First-principles data

Formula & Symmetry & Method & SR exact-exchange weight from optimal tuning [%] & Spread Ω of the Wannier function used in the optimal tuning [Å²] \\
\hline
RbBiHf2O6 & Cm & an optimally tuned hybrid (PBE-based) & 23.4 & 1.30 \\